Computed values

## PdPt$_{6}$Sb$_{2}$ (palladium platinum antimonide) in Immm
r2SCAN meta-GGA results
unscreened Drude ħω_p: 4.53 eV
minimum unscreened ħω_p over polarizations: 3.13 eV
energy of the lowest plasmon mode: 13.37 eV
plasmonic FOM (−Re ε/Im ε) at 633 nm: 0.28
solar absorptivity of the opaque material: 38 %
daylight transmission at 10 nm thickness: 26 %